DFT results

Compound; Symmetry; System; Theory; Remark; Result
BaSe2S; P-421m, #113; (100) face, 10.6 Å thick; mTASK; -; conduction band minimum below the vacuum level 3.1 eV
Pt2CuAl; P4/mmm, #123; Zn_Pt, 1 of 16 replaced; HISS; -; electronic DOS in a window of about ±0.4 eV centered on the Fermi energy 0.161 states/eV per atom
Ba2ZnSi2O7; C2/c, #15; Rb_Ba, Rb doping level: 25%; PBEsol; -; "theoretical maximum bandgap in the neighbourhood of the Fermi energy 4.109 eV; theoretical energy gap between occupied and unoccupied states 0.000 eV"
Mg2Zn5O7; Cm, #8; V_O^0 (site 5 of 7), 28 atoms per supercell, pure elements as reference; LDA; doubtful: it includes the strain energy of another functional's geometry; E_f 4.6 eV
TiAl2; Cmmm, #65; Sn_Al (site 1 of 3), 1 of 24 replaced; PBEsol; -; substitutional energy 0.6 eV
Ir2CoZn; R3m, #160; (11-20) face, 8.1 Å thick; PBEsol; -; magnetization M 0.5 Bohr magnetons per atom
Ti2ZnAl3; Cmmm, #65; (100) face, 5.8 Å thick; HSE06; -; theoretical band gap 0.0 eV
tungsten sulfoselenide (WSeS); C2/m, #12; -; GFN1-xTB (tight binding); doubtful; electron band mass 0.82 m_0